Simulation summary

We ran PET-OMat-S (machine-learned potential) on TaTi5Co2 (space group P-4m2) and found that its enthalpy of formation is -0.1 eV atom⁻¹. When TaCoCu2 (space group Pmmn) is calculated with DFT-PBEsol, the average volume per atom is 12 Å³/atom. We ran PET-MAD-S 1.6 (machine-learned potential) on BaZnAsF (space group P4/nmm) and found that its enthalpy of formation is -2.1 eV atom⁻¹. We ran hybrid DFT (HSE06) on potassium tetrachloroplumbate(II) (space group C2/m) (+1.6% biaxial strain in the (001) plane, other dimensions held) and found that its calculated minimum direct energy gap is 4.404 eV, its strain energy per atom is 1.269 meV/atom and its average in-plane normal stress (+ tensile, − compressive) is 0.545 GPa. We ran HSE06+D3(BJ) on C16H10HgN4O2 (space group P-1) (remark: doubtful: the cell isn't fully relaxed) and found that its calculated minimum direct energy gap is 2.889 eV and its hole effective mass (harmonic mean over directions) is 1.553 m0. We ran hybrid DFT (HSE06) on Ti2ZrMoTe8 (space group P2/m) (remark: doubtful: it includes the strain energy of another functional's geometry) and found that its enthalpy of formation is -0.7 eV atom⁻¹. When C10H10F6ClN2P (space group C2/m) is calculated with rVV10 (remark: doubtful), the me* is 3.72 m0. When Sr2AgMg (space group P2_1/m) is calculated with PET-OMat-S (machine-learned potential), the enthalpy of formation is -0.2 eV atom⁻¹.